Simulation summary

crystal, space group, system, method, lowest optical phonon frequency at Γ (imaginary shown as negative) [cm⁻¹]
anti-ThCr2Si2-type BiLa2O2, -, "biaxial ε∥ = +1.6%, (001) plane", GGA-PBEsol, 58.54
ordered Mg0.25Zn0.75O, P-4m2, -, vdW-DF2, 107.9
Sr2Se3, I41md, at a pressure of 3 GPa, r²SCAN, 26.54
AuNiTi2, P4mm, "biaxial ε∥ = -1.2%, (100) plane", GGA-PBEsol, 130.3
ScB3As4, P-4m2, -, r²SCAN, 69.49
NiCu2SiO4, P2/m, -1.6% uniaxial deformation along [001], PBE0, 107.7
AuPtHf2, Cmmm, -, MACE-MPA-0 (machine-learned potential), -61.40
Ga2Ir2Sc, I4/mmm, -, HSE, 62.46